DFT results

We ran PBEsol on Ni2MnGa in I4/mmm and found that its total magnetic moment per atom is 1.00 μB/atom. When Ni2MnGa (L21, Fm-3m) is measured, the saturation moment per atom is 1.04 μB (spontaneous magnetisation at 4.2 or 5 K). When Sc5CS4 in C2/m is calculated with r²SCAN, the total magnetic moment per atom is 0.00 μB/atom. We ran r²SCAN+rVV10 on vanadium pentoxide in F-43m and found that its total magnetic moment per atom is 0.00 μB/atom. We ran r²SCAN on barium tetrafluoroborate in Fddd and found that its total magnetic moment per atom is 0.00 μB/atom. When CaAgBi in Pnma is calculated with r²SCAN+rVV10, the total magnetic moment per atom is 0.00 μB/atom. We ran HSE06 on NaInSnO4 in P4122 and found that its total magnetic moment per atom is 0.00 μB/atom. When Li4O(O2) in Fddd is calculated with r²SCAN, the total magnetic moment per atom is 0.00 μB/atom. We ran r²SCAN+U on Fe4GeO8 in P-6m2 and found that its total magnetic moment per atom is 0.00 μB/atom.